Re2AgB3 (space group P-3m1) by r²SCAN+rVV10, with independent particles -> imaginary part of the film's refractive index at 193 nm 2.14, film n at 193 nm 2.02, film thickness required to reach an optical density of 3 at 193 nm 49 nm
CaY3Te4 (space group Pm-3m) by r²SCAN+rVV10 -> volume per atom 29.4 Å^3/atom
Rh2Ir (space group P6_3/mmc) by r2SCAN meta-GGA -> spectral bandwidth of optical hyperbolicity 0.00 eV, C* value in CIELAB colour space 4, L* value 91, colour coordinate a* -1, b* 4, plasma energy (minimum over polarisation directions) 7.72 eV
Si7Se12S2 (space group I-4) by HSE06 hybrid DFT -> volume per atom 44.4 Å^3/atom
LaPt(111) slab (space group Cmcm) by r2SCAN meta-GGA -> specific surface energy 0.89 J/m²
tetraboron carbide(021) slab (space group Cm) by r2SCAN meta-GGA (remark: may be polar) -> specific surface energy 3.40 J/m²
In8Hf2O15 (space group C2/c), wavelength: 633, thickness: 10 by r2SCAN meta-GGA -> polarization contrast in reflectance at 633 nm 1 points, mean absorption cross section per unit volume of a small sphere in water at wavelengths from 400 to 700 nm 4.7 μm² per μm³, mean absorption cross section per unit volume of a small sphere in water at wavelengths from 700 to 1350 nm 23.4 μm² per μm³, average interband ε2 from 800 to 2500 nm 2.4
ZrNb2Te6 (space group P-31m) by r²SCAN+D4 -> mass density 6.72 g/cm³, energy above the convex hull of competing phases 47 meV per atom, N(EF) 0.54 per eV per atom
LiPt3O6 (space group Cmmm) by r2SCAN meta-GGA -> volume per atom 11.2 Å^3/atom
PbGeAs2 (space group I-42d) by HSE06+D3 -> formation energy per atom 0.12 eV/atom
NaTaSe2 (space group P63/mmc) by r²SCAN+rVV10 -> volume per atom 19.9 Å^3/atom
BaAg4Cd(221) slab (space group Cmmm) by DFT (PBEsol) -> specific surface energy 0.76 J/m²